DFT results

r2SCAN+rVV10 gives the etch step HCl(g) → Cl (on 1 Mo) + H (on 2 Mo) (HCl splitting its H-Cl bond, starting over Mo and S) on monolayer MoS2, with one top S in 16 missing (1.40 nm² surface cell) (remark: not checked against measurements) an adsorption energy before reaction (negative if bound) of -0.24 eV and an E(product) − E(separated reactants) of -0.07 eV.
HSE06-D3(BJ)//r2SCAN+rVV10 with a CCSD(T) cluster correction gives the reaction Si-H* + SiH3(NSi2H6) → Si-NSi2H6* + SiH4 (ligand's swap with surface hydrogen) on Si(100)-(2×1), with one H on each dimer atom (1.18 nm² cell) (remark: not checked against measurements) a reactant adsorption energy (negative if bound) of -0.58 eV, a net energy change from isolated reactants to isolated products of -0.31 eV, a reaction energy from isolated reactants to adsorbed products (before desorption) of -0.49 eV and an energy required to desorb the gaseous product of 0.18 eV.
RPBE//r2SCAN+rVV10 gives the etch step (*N)SiF3 + H(g) → *N• + SiHF3(g) (H• breaking the last Si-N back bond, from the Si side; once the site has reacted with 2 HF) on a-Si3N4 with coverages of 4.3 nm⁻² for F and 4.3 nm⁻² for NH (at a site with one Si that starts bonded to F at 1.57, F at 1.58, F at 1.58 and N at 1.67 Å, whose 1.67 Å bond breaks, 1.16 nm² cell) (remark: not checked against measurements; one patch of a glass that a learned potential made; one site of one small amorphous model; the surface is metastable, as it has a lower form) a reactant adsorption energy (negative if bound) of -0.04 eV.
rev-vdW-DF2//r2SCAN+rVV10 predicts that the reaction O-Hf(OMe)3* + H → O-Hf(OMe)2* + MeOH (ligand's removal by a hydrogen atom; following O-H* + Hf(OMe)4 → O-Hf(OMe)3* + MeOH; the grafted Hf is bonded to one O and one OH of the surface) on low-cristobalite SiO2(101) with 4.9 single silanol groups per square nanometre (1.63 nm² surface cell) (remark: not checked against measurements) has an adsorption energy before reaction (negative if bound) of -0.22 eV, an E(separated products) − E(separated reactants) of 0.60 eV, a reaction energy from separated reactants to adsorbed products, before desorption of -0.09 eV and a ΔE_des of the gaseous product of 0.69 eV.
RPBE//r2SCAN+rVV10 gives the reaction BH3(g) → BH2* + H* (dissociative adsorption; BH2 goes to the Sn atom and H to the Ge atom) at the two atoms of one dimer (bare Ge and bare Sn) on clean Ge(001)-2×1 (2.56 nm² cell) (remark: not checked against measurements; the adsorbed state is at another site) an adsorption energy before reaction (negative if bound) of -0.86 eV.
ωB97M-V//r2SCAN+rVV10 gives the reaction O-H* + ZrCp(NMe2)3 → O-Zr(C5H5)(NMe2)2* + HNMe2 (first ligand exchange) on hydroxylated hexagonal La2O3(0001) at a coverage of 10.0 OH per nm² (1.20 nm² surface cell) (remark: not checked against measurements) an adsorption energy before reaction (negative if bound) of -1.42 eV, an E(separated products) − E(separated reactants) of -1.39 eV, an energy of reaction from isolated reactants to isolated products, at the best site identified of -2.00 eV, a reaction energy from separated reactants to adsorbed products, before desorption of -1.95 eV and a ΔE_des of the gaseous product of 0.56 eV.
RPBE//r2SCAN+rVV10 gives the reaction BH3(g) → BH2* + H* (dissociative adsorption; BH2 goes to the C atom and H to the Si atom) at an atom of a step's edge and a top atom bonded to it (bare Si and bare C) on otherwise H-covered 4H-SiC(000-1) with bilayer steps (2.62 nm² cell) (remark: not checked against measurements) an adsorption energy before reaction (negative if bound) of -1.62 eV and an energy of the product relative to the separated reactants of -2.72 eV.
RPBE//r2SCAN+rVV10 gives the ligand transfer O* + Hhfac → O-H* + hfac*, which hands hfac to a top Zn atom (originally bonded to 3 O) on clean wurtzite ZnO(10-10) surface (1.34 nm² surface cell) (remark: not checked against measurements) an adsorption energy before reaction (negative if bound) of 0.48 eV, an E(product) − E(separated reactants) of -1.05 eV and a reaction energy (from the separated reactants to the product, in the surface's lowest form found) of -1.02 eV.
r2SCAN+rVV10 predicts that the etch step CH3F(g) → CH3 (on 2 Cu) + F (on 2 Cu) (CH3F breaking its C-F bond) on bare Cu(100) (1.01 nm² cell) (remark: not checked against measurements) has an adsorption energy before reaction (negative if bound) of -0.31 eV and an E(product) − E(separated reactants) of -1.14 eV.
r2SCAN+rVV10 gives the ligand transfer F* + GeCl4 → Cl* + GeFCl3, which hands Cl to a top Hf atom (originally bonded to 5 F and 3 O) on F-terminated m-HfO2(-111) (18.3 F nm⁻²) (1.31 nm² surface cell) (remark: not checked against measurements; the starting site has a lower form; the surface is metastable, as it has a lower form) an adsorption energy before reaction (negative if bound) of -0.49 eV, a reaction energy from the separated reactants to the adsorbed products, before desorption of 0.18 eV and an overall reaction energy for the lowest-energy surface structure found, separated reactants to separated products of 0.50 eV.
ωB97M-V//r2SCAN+rVV10 gives the reaction O-H* + SiH3(NiPr2) → O-SiH3* + HNiPr2 (first ligand exchange) on Ge(100)-(2×1) with OH-Ge-Ge-H dimers, all oriented the same way along the row (1.28 nm² surface cell) (remark: not checked against measurements) an adsorption energy before reaction (negative if bound) of -0.78 eV, an E(separated products) − E(separated reactants) of -0.72 eV and an energy of reaction from isolated reactants to isolated products, at the best site identified of -0.80 eV.
HSE06-D3(BJ)//r2SCAN+rVV10 gives the reaction O-Zr(NEtMe)3* + H2O → O-Zr(NEtMe)2(OH)* + HNEtMe (co-reactant's ligand exchange; following O-H* + Zr(NEtMe)4 → O-Zr(NEtMe)3* + HNEtMe; the grafted Zr is bonded to one O and one OH of the surface) on amorphous InGaZnO4 surface bearing 6.9 OH groups per nm² (1.16 nm² surface cell) (remark: not checked against measurements; one patch of a glass that a learned potential made) an adsorption energy before reaction (negative if bound) of -0.87 eV, an E(separated products) − E(separated reactants) of -1.00 eV, an energy of reaction from isolated reactants to isolated products, at the best site identified of -1.61 eV, a reaction energy from separated reactants to adsorbed products, before desorption of -1.55 eV and a ΔE_des of the gaseous product of 0.55 eV.
RPBE//r2SCAN+rVV10 gives the reaction SiH4(g) → SiH3* + H* (dissociative adsorption) at the two atoms of one dimer (bare Si and bare Si) on clean Si(001)-2×1, with one Sb atom in the nearest like top site that isn't bonded to the site (2.36 nm² cell) (remark: not checked against measurements) an adsorption energy before reaction (negative if bound) of 0.05 eV and an energy of the product relative to the separated reactants of -1.74 eV.
r2SCAN+rVV10 gives the ligand transfer O* + Hacac → O-H* + acac*, which hands acac to a top Sn atom (originally bonded to 5 O) on pristine rutile SnO2(110) (1.29 nm² surface cell) (remark: not checked against measurements; sensitive to the slab's thickness) an adsorption energy before reaction (negative if bound) of -2.22 eV and an E(product) − E(separated reactants) of -3.22 eV.
rev-vdW-DF2//r2SCAN+rVV10 gives the reaction Si3H8(g) → SiH(SiH3)2* + H* (dissociative adsorption) at neighbouring atoms of two dimers in one row (bare Ge and bare Ge) on 2×1-reconstructed clean Si(001) (2.36 nm² surface cell) (remark: not checked against measurements) an adsorption energy before reaction (negative if bound) of -0.67 eV.
r2SCAN+rVV10 predicts that the reaction O-H* + MgCp2 → O-Mg(C5H5)* + CpH (first ligand exchange) on OH-terminated α-Al2O3(0001) with a bridging-OH coverage of 15.3 per nm² (1.37 nm² surface cell) (remark: not checked against measurements) has an adsorption energy before reaction (negative if bound) of -1.12 eV, an E(separated products) − E(separated reactants) of -0.28 eV, an energy of reaction from isolated reactants to isolated products, at the best site identified of -1.28 eV, a reaction energy from separated reactants to adsorbed products, before desorption of -0.91 eV and a ΔE_des of the gaseous product of 0.63 eV.